According to DFT-r2SCAN, cleavage fracture on a (111) plane decorated with Fe_Cu substitutional defects in Cu (Fm$\bar{3}$m, #225) (1 Fe per 4 primitive in-plane unit cells (planar density 4.52 × 10¹⁴ cm⁻²), electrically neutral cell, fracture plane between layers initially 2.06 Å apart) (remark: not checked against measurements) has a change in the rigid work of separation per Fe atom (from the pure crystal's) of 0.11 eV, a peak traction (in rigid separation) of 22.4 GPa and a relative change in the peak traction (from the pure crystal's) of 0.7 %.
According to r2SCAN+rVV10 on rescaled PBEsol geometries, cleavage fracture on a (0001) plane decorated with Fe_Co substitutional defects in Co (P6$_{3}$/mmc, #194) (1 Fe per 4 primitive in-plane unit cells (planar density 4.78 × 10¹⁴ cm⁻²), electrically neutral cell, fracture plane between layers initially 1.98 Å apart) (remark: not checked against measurements) has a change in the rigid work of separation per Fe atom (from the pure crystal's) of -0.01 eV, a peak traction (in rigid separation, estimated at PBEsol's peak opening) of 36.7 GPa and a relative change in the peak traction (from the pure crystal's, estimated at PBEsol's peak opening) of -0.4 %.